Simulation summary

cubic Na(110) on top of hexagonal Zr(10-11) / r²SCAN+rVV10 / work of interfacial separation 1.31 J/m2 / shortest nearest-neighbor distance across the interface 3.30 angstrom / contact potential -0.947 eV
antimonene on WS2 / r²SCAN+rVV10 / binding energy between the layers 13.6 meV/Å^2 / interlayer separation 3.64 angstrom / interface dipole (ID) -0.0192 eV
film of In(101) on Li-terminated LiAlO2(101) (γ-LiAlO2 type) / r²SCAN+rVV10 (remark: this method failed a lab check: a work of adhesion's change between two substrates) / work of separation (WoS) 0.540 J/m2 / interfacial work of adhesion (bounded above by 2γ of the metal) 0.541 J/m2 / wetting angle 87.3 °
Al0.6875In0.3125As/InP0.5625As0.4375 heterojunction on a (001) InP0.5625As0.4375 substrate / HSE06 + SOC / CBO (second layer − the first layer) -0.660 eV / VBO (first layer − the second layer) 0.0208 eV / calculated Eg(first layer) 1.52 eV / calculated Eg(second layer) 0.876 eV
hexagonal Zr(0001) on top of orthorhombic PbO(100) / r²SCAN+rVV10 / shortest nearest-neighbor distance across the interface 2.04 angstrom / dipole-induced potential shift at the interface 1.53 eV
Fd-3m Ge(110) on F-43m BAs(110), fit 3 / r²SCAN+rVV10 with HSE06 band edges / VBO (film − the substrate) 0.165 eV / CBO (film − the substrate) -0.919 eV
Mo0.25W0.75Te2 on PtS2 / r²SCAN+rVV10 / binding energy between the layers 16.0 meV/Å^2 / interlayer separation 3.60 angstrom / interface dipole (ID) -0.165 eV
cubic V(110) on top of monoclinic CoGe(100) / r²SCAN+rVV10 / work of interfacial separation 4.40 J/m2 / shortest nearest-neighbor distance across the interface 2.35 angstrom / contact potential 0.444 eV
rhombohedral KBrO3(11-20) covered by orthorhombic Cu3Ge(001) / r²SCAN+rVV10 with HSE06 band edges (remark: this method failed a lab check: a barrier's change between two metals on one substrate) / n-type Schottky barrier height 1.29 eV / p-type Schottky barrier height 3.49 eV
Mg2ScO3 in Immm / r2SCAN / incompressibility 163 GPa
cubic Ta(110) on top of orthorhombic LaLuO3(100) / r²SCAN+rVV10 / shortest nearest-neighbor distance across the interface 2.12 angstrom / dipole-induced potential shift at the interface 2.94 eV
hexagonal LaSeF(10-10) covered by cubic Pd(100) / r²SCAN+rVV10 with HSE06 band edges (remark: this method failed a lab check: a barrier's change between two metals on one substrate) / n-type Schottky barrier height 1.52 eV / p-type Schottky barrier height 0.931 eV
Cc Cu2SiS3(010) on Fm-3m PbTe(110) / r²SCAN+rVV10 / work of interfacial separation 0.469 J/m2 / shortest nearest-neighbor distance across the interface 2.52 angstrom / dipole-induced potential shift at the interface 0.899 eV
film of Ag(001) on MgGa2O4(001) (spinel type) / r²SCAN+rVV10 / interface spacing 2.48 angstrom
cubic Al(111) on top of tetragonal TbVO4(100) / r²SCAN+rVV10 / shortest nearest-neighbor distance across the interface 1.84 angstrom / dipole-induced potential shift at the interface -0.495 eV
P-3m1 PtSe2(0001) on Pnma Ca3AsN(110) / r²SCAN+rVV10 (remark: this method failed a lab check: work of separation) / work of interfacial separation 0.823 J/m2
cubic Th(111) on top of cubic TaN(100), fit 2 / r²SCAN+rVV10 / work of interfacial separation 2.66 J/m2 / shortest nearest-neighbor distance across the interface 2.48 angstrom / contact potential 0.604 eV
hexagonal WS2(0001) on top of tetragonal Sr2TiO4(001) / r²SCAN+rVV10 / work of interfacial separation 0.429 J/m2 / shortest nearest-neighbor distance across the interface 3.22 angstrom / dipole-induced potential shift at the interface 0.489 eV
Y3Ge5/Ge(111) Schottky junction / r2SCAN / specific interfacial energy 0.332 J/m2
P-31m SrSb2O6(11-20) on P-3m1 SrMg2N2(0001) / r²SCAN+rVV10 with HSE06 band edges / VBO (film − the substrate) -2.98 eV / CBO (film − the substrate) -1.07 eV
cubic PbSe(100) on top of orthorhombic Ba2ZnAs2(010) / r²SCAN+rVV10 / work of interfacial separation 0.673 J/m2 / shortest nearest-neighbor distance across the interface 2.97 angstrom / dipole-induced potential shift at the interface 1.30 eV
Hf2Sn in P63/mmc / r2SCAN / average volume per atom 21.3 Å3/atom
orthorhombic SiSe2(010) covered by cubic LaZn(100) / r²SCAN+rVV10 with HSE06 band edges (remark: this method failed a lab check: a barrier's change between two metals on one substrate) / n-type Schottky barrier height 0.988 eV / p-type Schottky barrier height 1.67 eV
Ag0.5K0.5NbO3/LaScO3 heterojunction on a (001) PbTiO3 substrate / a dielectric-dependent hybrid + SOC (remark: this method failed a lab check: barrier for electrons) / CBO (second layer − the first layer) 3.13 eV